DFT results

Na<sub>3</sub>TeO<sub>3</sub>F<sub>3</sub> (No. 146), at 3 GPa by hybrid DFT (HSE06) -> volume 12.8 Å³ per atom